{"compound": "hydroxylated monoclinic ZrO₂(-111) surface (4.5 bridging OH/nm²)", "system": "Si atom (bonded to O and 3 C) of intact adsorbed SiMe3(OMe), coverage 0.75 per nm²", "method": "r2SCAN on r2SCAN+rVV10 geometries", "remark": "a bond of the surface opens", "ground-state q_Bader(Si) [e]": 2.89, "final-state partial charge on Si from Bader analysis, including the charge of the core hole [e]": 2.13, "extra electrons in the adsorbate's Bader volumes with the core hole relative to the ground state (overestimate of charge transfer)": 0.10}
{"compound": "clean NiSi(010) (Pnma setting, b the shortest axis)", "system": "surface Si atom (bonded to 4 Ni and Si, and to F of the adsorbate; 0.1 Å above the adsorbate-free surface's top heavy atom; one of 2 alike) beside reacted TaF5 (split into F4Ta (on Si) and F (on Si)), coverage 0.89 per nm²", "method": "r2SCAN on r2SCAN+rVV10 geometries", "remark": "the thin slab distorts; the surface is metastable, as it has a lower form; other products may be lower", "ground-state q_Bader(Si) [e]": 1.04, "final-state partial charge on Si from Bader analysis, including the charge of the core hole [e]": 0.39, "spread of the Si 2p3/2 initial-state shifts across like atoms (highest minus lowest) [eV]": 0.26}
{"compound": "adsorbate-free β-Si₃N₄(0001)", "system": "surface Si atom (bonded to H and 3 N; 0.3 Å below the adsorbate-free surface's top heavy atom) beside reacted SiH3(NiPr2) (split into C6H14NSi (on N and Si), H (on Si) and 2 × H (on N)), coverage 0.67 per nm²", "method": "r2SCAN on r2SCAN+rVV10 geometries", "remark": "the surface is metastable, as it has a lower form; other products may be lower", "ground-state q_Bader(Si) [e]": 2.98, "final-state partial charge on Si from Bader analysis, including the charge of the core hole [e]": 2.74}
{"compound": "bare Si(100), with buckled dimers (p(2×2))", "system": "surface Si atom (bonded to 3 Si, and to Ti of the adsorbate; 0.4 Å below the adsorbate-free surface's top heavy atom) beside intact adsorbed TiI4, coverage 0.85 per nm²", "method": "r2SCAN on r2SCAN+rVV10 geometries", "remark": "at best metastable, as a reacted form is lower", "ground-state q_Bader(Si) [e]": -0.18}
{"compound": "hydroxylated monoclinic HfO₂(-111) surface (2.3 terminal OH/nm², 2.3 bridging OH/nm²)", "system": "Si atom (bonded to 2 Cl, and to O of the surface) of intact adsorbed SiCl2, coverage 0.76 per nm²", "method": "r2SCAN on r2SCAN+rVV10 geometries", "remark": "at best metastable, as a reacted form is lower", "ground-state q_Bader(Si) [e]": 1.53, "final-state partial charge on Si from Bader analysis, including the charge of the core hole [e]": 1.55, "extra electrons in the adsorbate's Bader volumes with the core hole relative to the ground state (overestimate of charge transfer)": 0.31}
{"compound": "AlN(10-10) with one NH₂ adsorbed at each top-layer Al site and one H at each top-layer N site", "system": "Si atom (in C4H13N2Si; bonded to H and 2 N, and to N of the surface) of the adsorbed product of the step N-H* + SiH(NMe2)3 → N-SiH(NMe2)2* + HNMe2, coverage 1.08 per nm²", "method": "r2SCAN on r2SCAN+rVV10 geometries", "remark": "the product may have lower forms", "ground-state q_Bader(Si) [e]": 2.98, "final-state partial charge on Si from Bader analysis, including the charge of the core hole [e]": 2.76, "extra electrons in the adsorbate's Bader volumes with the core hole relative to the ground state (overestimate of charge transfer)": 0.32}
{"compound": "4H-CSi", "system": "defect pair of C-site N and C-site N, 4H polytype, charge 0, on the C site with 4 Si at 1.89 Å and the C site with 4 Si at 1.88 to 1.90 Å, atom: Si with 2 C at 1.84 Å, 1 N at 1.86 Å and 3 Si at 2.40 to 2.58 Å, 1.9 Å from the defect", "method": "r2SCAN", "Si Bader charge q (ground state) [e]": 1.83, "Δq_Bader(Si) relative to the pristine bulk [e]": -0.91}
{"compound": "α-quartz SiO₂(10-10) carrying 7.6 nm⁻² of vicinal silanols", "system": "Si atom (in C5H16NSi, which has no bond to the surface; bonded to N and 3 C) of reacted SiMe3(NMe2) (turned into C5H16NSi (with H from the slab, with no bond to the surface)), coverage 0.76 per nm²", "method": "r2SCAN on r2SCAN+rVV10 geometries", "remark": "other products may be lower", "ground-state q_Bader(Si) [e]": 2.84, "final-state partial charge on Si from Bader analysis, including the charge of the core hole [e]": 2.00, "extra electrons in the adsorbate's Bader volumes with the core hole relative to the ground state (overestimate of charge transfer)": 0.07}
{"compound": "Au", "space_group": "Fm-3m", "system": "Si diffusion via vacancies, on Au's site, paired with a vacancy of Au", "method": "r2SCAN", "Bader charge on Si at the saddle point [e]": 1.00, "local magnetic moment on Si in the transition state [μB]": 0, "relaxation volume at the saddle point [Å^3]": -5.5, "nearest silicon-gold distance at the transition state [Å]": 2.45}
{"compound": "dimerized Ge(100) (2×1) with a monolayer of H, one on each dimer atom", "system": "Si atom (in Cl5Si2; bonded to 3 Cl and Si) of the adsorbed product of the step Ge-H* + Si2Cl6 → Ge-Si(SiCl3)Cl2* + HCl (SiCl3 = trichlorosilyl), coverage 0.78 per nm²", "method": "r2SCAN on r2SCAN+rVV10 geometries", "remark": "the product may have lower forms", "ground-state q_Bader(Si) [e]": 2.04, "final-state partial charge on Si from Bader analysis, including the charge of the core hole [e]": 1.34, "extra electrons in the adsorbate's Bader volumes with the core hole relative to the ground state (overestimate of charge transfer)": 0.33}